Computed values

Calculations on Ni₈PdFe₂Mn (P4mm, tetragonal) (uniaxial [001] strain of +1.5%, laterally clamped) with DFT-PBE yield a magnetic moment of 1.20 μB per atom. With rSCAN, we obtain for SbVSe₄ (P6̄m2, hexagonal) a magnetic moment of 0.16 μB per atom. Calculations on TiCoLi₂O₄ (P1̄, triclinic) with LDA+U yield a magnetic moment of 0.38 μB per atom. Calculations on CuNi₂Co (P2/m, monoclinic) (uniaxial [010] strain of -0.8%) with DFT-PBEsol yield a magnetic moment of 0.67 μB per atom. With LAK, we obtain for MnFeSb2O6 (Cm) a magnetic moment of 0.86 μB per atom. Calculations on VMnCS (P3m1, trigonal) (+2.4% equibiaxial strain in (0001)) with DFT-PBE yield a magnetic moment of 0.51 μB per atom. With DFT-PBE, we obtain for Fe2Pt3 (I4/mmm) a magnetic moment of 1.37 μB per atom. With DFT-PBE, we obtain for ZnZr₂Ti (R3̄m, rhombohedral) (using the TiZr₂Al cell parameters) a magnetic moment of 0.00 μB per atom.